Simulation summary

BeB12C2 (space group R-3m), (10-14) surface, ending in Be over 3 B, from the bulk band edges by DFT-HSE06 → conduction band minimum below the vacuum level 4.8 eV